| Crystal | Space group | Case | Method | Ionization energy [eV] |
|---|---|---|---|---|
| Ba2HgPSb | P21/m | (100) surface, 7.6 Å film | DFT (LDA) | 3.15 |